the reaction CH3NC(CH3)O* + O* → CH3NC(CH2)O* + OH* on Ru(10-11) by rev-vdW-DF2 (remark: the barrier may be too low, as DFT didn't follow the whole path) -> d_TS(C-H), breaking bond 1.53 Å, hydrogen-oxygen distance in the activated complex (bond being formed) 1.14 Å, magnitude of the imaginary vibrational wavenumber at the saddle point, slab kept rigid 791 cm^-1, total net Bader charge of the adsorbed species in the TS geometry -1.36 e, ZPE correction to E_a,fwd -0.12 eV
amorphous In-Ga mixed oxide with a molar In-to-Ga ratio of 3:1, O atom (bonded to 2 In and 1 Ga; 3.13 Å from the defect) at interstitial H (charge -1; as a hydroxyl; nearest metals In at 2.6 Å, Ga at 2.8 Å, Ga at 2.8 Å, In at 2.9 Å and Ga at 3.0 Å) by LAK on r²SCAN geometries (remark: such values missed their lab check; a learned potential made the glass; it may ionize in a larger cell; metals trap two of the electrons, and in HSE06 such forms are almost never as stable as charge +1) -> C_Q(¹⁷O) 4.17 MHz
low quartz (SiO2), vanadium atom occupying a silicon lattice site, charge -1, spin 1, about C2 symmetry, nucleus: V with 4 O at 1.86 Å, part of the defect and with the most spin by DD-PBE0 on HSE06 geometries (remark: transition-metal guests' couplings missed their lab check; the orbital term is left out, and may be large) -> isotropic hyperfine constant a_iso of vanadium-51 -136 MHz, axial anisotropy (A_∥ − A_iso)/2 of the ⁵¹V hyperfine tensor 0.87 MHz
NiAl (Pm-3m, No. 221), [011]-oriented step edge on the aluminum-terminated (100) face, unreconstructed, one layer high, from the vicinal (2 -1 1) surface with terraces 4.0 Å wide, third lowest-energy edge termination in PBEsol at midway chemical potentials, whose least coordinated atom is Al with 4 neighbours, with 1 more Al atom per period than the crystal and its terraces would have, for the Al atom with 8 neighbours within 2.98 Å by DFT-PBEsol -> displacement Δz from the ideal bulk site along the outward normal of the vicinal surface -0.01 Å, mean bond-length relaxation (d − d_bulk)/d_bulk -0.9 %
the intermediate in the aqueous cleavage of the Hf-O bond of Hf(OH)3-OAl(OH)2(H2O) (a cluster model of doped or mixed HfO2) by HF, 3 further explicit waters, etchant at 1 mol/L, a path on which the metal first binds the new group; at this point: with the bond whole and a new group other than water on the metal by ωB97M-V/SMD//B3LYP-D4 -> Wiberg index of the scissile Hf–O bond to the leaving group 0.42, net atomic charge of the hafnium centre from intrinsic atomic orbitals 1.80 e, intrinsic atomic orbital (IAO) charge of the departing oxygen -0.86 e, Wiberg index of the Hf–F bond just formed 0.69
gaseous SH(OiPr), name: hydrido(isopropoxo)sulfur by ωB97M-V without VV10//ωB97X-D3(BJ) (remark: not checked against measurements) -> static electronic polarizability (α_xx + α_yy + α_zz)/3 9.83 Å3
[CrF4(H2O)2]⁻ in aqueous solution, octahedral, quartet by B3LYP-D4/C-PCM with no outer waters -> length of the O–H bond to the most positive H atom 0.972 Å, E_ZPE 149.7 kJ mol⁻¹, coordination number of the Cr center 6
free-standing (111) slab of polar orthorhombic (Pca21) ZrO2 with 5 cation layers, polar axis c, with 3 NH3 taken up on each face per 46 Å² cell by r²SCAN+rVV10 (remark: not checked against measurements) -> average Bader charge on the cations of cation plane 1, counting from the surface with positive polarization charge 2.65 e, average Bader charge on the cations of cation plane 2, counting from the surface with positive polarization charge 2.68 e, average Bader charge on the cations of cation plane 3, counting from the surface with positive polarization charge 2.68 e, average Bader charge on the cations of cation plane 4, counting from the surface with positive polarization charge 2.68 e, average Bader charge on the cations of cation plane 5, counting from the surface with positive polarization charge 2.66 e
gas-phase reaction Cu(NEtMe) → Cu + NEtMe by ωB97M(2)//PBE0-D3(BJ) (remark: not checked against measurements) -> bond strength as the dissociation enthalpy at T = 298 K 204.2 kJ mol⁻¹
Y_Hf–V_O complex at the head-to-tail 90° (011) domain wall in orthorhombic Pca21 Hf0.5Zr0.5O2, a twin that exchanges b and c, by the operation (a,c,b), cations ordered in planes that alternate along a, charge +1, defect at (0, 0, 0) and (0.25, -0.25, -0.25) of the non-polar parent's cell, 3-fold O site, one defect per 75 Å² of wall, wall moving with oxygen staying in its cation tetrahedron by PBEsol on r²SCAN+rVV10 geometries (remark: not checked against measurements; the periodic cell distorts the wall's potential step; the wall slides freely from some places; only estimated from the clean wall's barrier; uncorrected for its images' field, which can attract the wall) -> overall DW propagation barrier across the defect site (easier direction) 0.667 eV, E_a for domain-wall motion past the defect (overall, hard direction) 0.668 eV
RuAl (Pm-3m, No. 221), freestanding 1.9 nm thick membrane with (110) surface orientation, made, 9 atomic layers, with 7.9 F atoms/nm² adsorbed in an ordered layer on the top face, 300 K, current along [1-10] by PBEsol on rescaled r²SCAN geometries (remark: not checked against measurements; for the clean film: functionals differ widely on its moments) -> G_bal/G_bal,clean along the same crystal direction 0.896
electron-impact polar dissociation of Mo(N2) gas to Mo⁻ + N2⁺ by ωB97M-V//ωB97X-D3(BJ) (remark: not checked against measurements; unsure, as CCSD(T) disagrees) -> thermochemical onset at 0 K 15.32 eV
Ruddlesden–Popper (RP) compound Sr2TiO4, (001) film at -3% biaxial strain, space group Cmce, the ideal Ruddlesden-Popper cell's axes a ≤ b by DFT (LDA) (remark: not checked against measurements) -> lattice parameter a 3.719 Å, unit-cell dimension b 3.719 Å, lattice parameter c 12.736 Å, cell volume divided by the number of formula units 88.09 Å3, average bond angle at the anions bridging octahedra 165.5 °
amorphous HfO2 with a surface OH density of 6.7 nm⁻², Cl atom (in ClF, which has no bond to the surface; bonded to F) of reacted ClF3 (split into ClF (with no bond to the surface) and 2 × F (on Hf)), coverage 0.84 per nm² by r²SCAN+rVV10 (remark: one small patch, and a learned potential made the glass; other products may be lower) -> interatomic distance between bonded Cl and F atoms 1.70 Å, height above the topmost non-hydrogen atom of the adsorbate-free surface -0.7 Å
amorphous Si3N4 film surface with NH2 and NH site densities of 4.3 and 4.3 nm⁻², respectively, reaction Mo(CO)6 → MoC6O6(NH2)* (in which the surface's Si-N bond parts, with what it took from the surface in brackets) at a full inhibitor layer of trichloro(propyl)silane (bound by Si(nPr)Cl3 + H* → SiC3H7Cl2* + HCl; 2.6 per nm²), 1.16 nm² cell, gas at 10 Pa by transition-state theory on ωB97M-V//r²SCAN+rVV10 (remark: not checked against measurements; a higher saddle may lie on the way; an unconfirmed saddle; its edge-sharing tetrahedra may be unusually reactive; one patch of a glass that a learned potential made; the product can fall back, so it assumes a further step that takes 1 s; the slab has a lower form; with estimated vibrations) -> log10 of net reaction events per site per second at 150 °C, disregarding competing reactions -33.8, log10 of net reaction events per site per second at 250 °C, disregarding competing reactions -27.6, log10 of net reaction events per site per second at 350 °C, disregarding competing reactions -24.9
the reaction SiHI2* → SiI2* + H* on Si-terminated C54-TiSi2(111) by harmonic transition-state theory on optB88-vdW//rev-vdW-DF2 (remark: the same calculation in rev-vdW-DF2 missed its lab check on barriers) -> log10 of the rate constant of the forward reaction in s⁻¹ at 200 °C 9.7, log10 of the rate constant of the forward reaction in s⁻¹ at 300 °C 10.2, log10 of the rate constant of the forward reaction in s⁻¹ at 400 °C 10.6, log10 of the reverse rate constant in s⁻¹ at 300 °C, per site at unit coverages 9.7